Simulation summary

TiSn3S4Te4 in C2/m by BEEF-vdW → mean density of states in a window of roughly ±0.4 eV centred on E_F 0.384 states/eV per atom
MgAgSn in I4/mmm, neutral Mg vacancy, 30-atom cell by HISS → mean density of states in a window of roughly ±0.4 eV centred on E_F 0.308 states/eV per atom
GdY2Zn6Al6 in Fmmm by r2SCAN → mean density of states in a window of roughly ±0.4 eV centred on E_F 0.260 states/eV per atom, electron spin polarization in an energy window around E_F -4.10 %, maximum local spin moment 7.200 μ_B, formation energy referenced to the I4/mmm phases of YZn2Al2 and GdZn2Al2 0.047 meV/atom
Sc2IrPd3Si4 in P-4m2 by r2SCAN → mean density of states in a window of roughly ±0.4 eV centred on E_F 0.394 states/eV per atom
YAg5 in F-43m, neutral Ag on the Y site, 24-atom cell by r2SCAN → mean density of states in a window of roughly ±0.4 eV centred on E_F 0.423 states/eV per atom
Sr2Zn3Ga4Ge in P-4m2, neutral Ge on the Zn site (4-fold site), 30-atom cell by r2SCAN → mean density of states in a window of roughly ±0.4 eV centred on E_F 0.279 states/eV per atom
Mg5CuNi2O8 in P4/mmm, neutral Mg on the Ni site (site 2 of 2), 32-atom cell by TASK (remark: doubtful) → mean density of states in a window of roughly ±0.4 eV centred on E_F 0.073 states/eV per atom, electron spin polarization in an energy window around E_F 66.78 %, total spin moment per cell 4.139 μ_B, maximum local spin moment 1.656 μ_B
SrCuMnSe3 in Cmcm by HSE06 → mean density of states in a window of roughly ±0.4 eV centred on E_F 0.313 states/eV per atom, electron spin polarization in an energy window around E_F 83.13 %, maximum local spin moment 4.405 μ_B